Computed values

AuAsTe4 (C2/m) (-0.75% uniaxial strain along [100]) was studied in MACE-MPA-0 (machine-learned potential), where its lowest Γ-point phonon frequency excluding acoustic modes (imaginary reported as negative) equals -30.24 1/cm. Mg2NiAg3 (R-3m) was studied in PET-OMat-S (machine-learned potential), where its ΔEf equals -0.05 eV/atom. LaTiP2 (R-3m) was studied in hybrid DFT (HSE06), where its calculated VBM–CBM gap equals 0.00 eV. Within GAM, Sb3Se2 (R-3m) (-2.4% biaxial strain in the (0001) plane) is found to have a volume per atom of 32.0 Å³ per atom. Within rVV10, Mo2SSeTe2 (R3m) (-2.4% biaxial strain in the (0001) plane) is found to have a volume per atom of 22.1 Å³ per atom. WC-type NbN (-2% uniaxial strain along [11-20]) was studied in DFT (r2SCAN), where its D(E) averaged from about 0.2 eV below to about 0.2 eV above EF equals 0.080 states/eV per atom, its E(ε) − E(0) equals 7.368 meV atom⁻¹ and its uniaxial stress σ (positive in tension) equals -11.27 GPa. CsLiAg2Br4 (I222) was studied in BLYP, where its volume per atom equals 35.1 Å³ per atom. Within HISS, La3As2Se (Immm) (remark: without LO-TO splitting) is found to have an ω_max(Γ) of 175 1/cm. Within hybrid DFT (HSE06), Be2ZnCd3Te6 (P1) is found to have a calculated VBM–CBM gap of 2.33 eV. V2Mn (I4/mmm) (-1.5% biaxial strain in the (110) plane) was studied in hybrid DFT (HSE06), where its volume per atom equals 11.8 Å³ per atom. Within GFN1-xTB (tight binding), rock-salt InP (Fm-3m) (-2.25% uniaxial strain along [111]) is found to have an E(ε) − E(0) of 2.417 meV atom⁻¹ and a uniaxial stress σ (positive in tension) of -1.714 GPa. CdO (I4/m) (+2.4% uniaxial strain along [100]) was studied in MS-B86bl, where its calculated VBM–CBM gap equals 0.48 eV. Experimentally, unstrained CdO (Fm-3m) has an optical gap of 2.5 eV (direct). Ag4Cu4BiSb3 (P-43m) was studied in DFT (r2SCAN), where its volume per atom equals 19.9 Å³ per atom. Sn2Ge7Si (Cm) was studied in MACE-MPA-0 (machine-learned potential), where its bulk modulus K equals 63 GPa. Within DFT (PBEsol), Ag2CuSn (Amm2) is found to have a theoretical density of 9.420 g/cm³, an average nearest-neighbor distance of 2.711 Å, a lattice parameter along the a axis of 4.402 Å, a b of 2.906 Å, a cell parameter along the c axis of 10.97 Å and an average distance from the Cu site to its 7 nearest neighbors of 2.824 Å. Cs2KAu3Br6 (C2/m) was studied in DFT (r2SCAN), where its ΔEf equals -1.14 eV/atom.